DFT results

With r2SCAN meta-GGA, we obtain for tin oxide (SnO2) in C2/m, No. 12 a ΔHf of -1.83 eV per atom. Experiment gives SnO2 (P42/mnm) a formation enthalpy of -137.8 kcal/mol, or -1.992 eV/atom (crystalline oxide).

With WC, we obtain for Ge4SSe2Te in P4/mmm, No. 123 (remark: doubtful: it includes the strain energy of another functional's geometry) a ΔHf of -0.19 eV per atom.